Compound  Symmetry  System  Theory  Remark  Result
wurtzite GaN  P63mc  Al on Ga's site next to a vacancy of Ga, net spin 3 μB at charge 0 and 2 μB at charge -1  DD-r2SCAN  the spin is unsure; such values missed their lab check  photoluminescence linewidth at 0 K for recombination of a valence-band hole with the defect in charge state -1 0.35 eV
alpha-aluminum(III) oxide  R$\bar{3}$c  $\mathrm{C_{O}}$, spin-polarized, total moment 0 μB at charge state +4 and 1 μB at charge state +3  DD-r2SCAN  it has rearranged away from the named sites; the same atoms are lower as another defect; an unsure charge correction; such values missed their lab check  emission bandwidth at 0 K for electron capture by a center of charge +4 0.89 eV
monoclinic HfO2  P21/c  Ti on Hf's site next to a vacancy of O, on the O site with 3 Hf neighbours at a mean 2.08 Å, net spin 0 μB at charge +2 and 1 μB at charge +1  DFT (r2SCAN)  the host also self-traps holes; such values missed their lab check  photoluminescence linewidth at 0 K for recombination of a valence-band hole with the defect in charge state +1 0.51 eV
4H-carborundum  -  $\mathrm{Mg_{Si}}$-$\mathrm{Si_{C}}$ associate, on the hexagonal site of Si and the quasi-cubic site of C, magnetic moment 2 μB at charge +2 and 1 μB at charge +1, metastable configuration at charge +2  HISS  it has rearranged away from the named sites; one charge is never the lowest (negative U); such values missed their lab check  emission bandwidth at 0 K for electron capture by a center of charge +2 0.41 eV
diamond cubic Si  Fd-3m  Al on Si's site next to Ga on Si's site, net spin 0 μB at charge 0 and 1 μB at charge -1  DD-r2SCAN  such values missed their lab check  emission bandwidth at 0 K for electron capture by a center of charge 0 0.20 eV; photoluminescence linewidth at 0 K for recombination of a valence-band hole with the defect in charge state -1 0.12 eV